ScGe2SbS5, isolated sheet, +1.5% biaxial strain in its plane / DFT (PBE) / mean distance to the nearest neighbour: 2.661 Å / height between the outermost atoms: 12.31 Å / shortest distance from Sb to its first shell of neighbours: 2.662 Å / longest distance from Sb to its first shell of neighbours: 2.917 Å
2H-VSe2, on the lattice of TaSe2 / PBE+D3(BJ) / mean distance to the nearest neighbour: 2.524 Å / mean distance from the V site to its 6 nearest neighbours: 2.524 Å
In2Sb2S3Te2Se, sheet, on the lattice of Bi2Sb2S3Te2Se / DFT (PBEsol) / mean distance to the nearest neighbour: 2.618 Å / height between the outermost atoms: 6.850 Å / mean distance from the In site to its 5 nearest neighbours: 2.700 Å
alpha-Ti3C2Si, +1% uniaxial strain along [1-100], other dimensions held / r2SCAN meta-GGA / mean distance to the nearest neighbour: 2.212 Å / shortest distance from C to its first shell of neighbours: 2.094 Å / longest distance from C to its first shell of neighbours: 2.203 Å
Sr3SeTe2 (P-6m2, #187), on the lattice of Ca3SeTe2 / r2SCAN meta-GGA / mean distance to the nearest neighbour: 3.116 Å / mean distance from the Sr site to its first shell of neighbours: 3.176 Å
NiPdCoMn (Pmm2, #25), +4.5% biaxial strain in the (001) plane, other dimensions held / DFT (PBEsol) / mean distance to the nearest neighbour: 2.485 Å / shortest distance from Mn to its first shell of neighbours: 2.443 Å / longest distance from Mn to its first shell of neighbours: 2.758 Å
Re2GaCsO6 (P4/mmm, #123), +1.12% shear strain between [100] and [001] / DFT (PBEsol) / mean distance to the nearest neighbour: 1.985 Å / shortest distance from O to its first shell of neighbours: 1.869 Å / longest distance from O to its first shell of neighbours: 2.104 Å
Cs2SnSiO4 (P-3m1), on the lattice of Cs2PbSiO4 / DFT (PBEsol) / mean distance to the nearest neighbour: 2.412 Å / mean distance from the Sn site to its 6 nearest neighbours: 2.262 Å